DFT results

With DFT (PBEsol), we obtain for the band of the O-H stretch of hydrogen-bonded OH bonded to Si (the higher in wavenumber of 2 such; 2 modes per cell) at the reacting site before the step O-H* + (O)2Hf(C5H5)(NMe2)* → (O)3Hf(C5H5)* + HNMe2 (earlier: HfCp(NMe2)3 binds at O-H and loses NMe2 as HNMe2, then the grafted group loses NMe2 as HNMe2 to another O-H) on amorphous SiO2 with a surface OH density of 4.1 nm⁻² (1.5 nm² cell) (remark: such values missed their lab check in r2SCAN+rVV10; one small patch, and a learned potential made the glass) a harmonic wavenumber (intensity-weighted mean) of 3375 cm-1.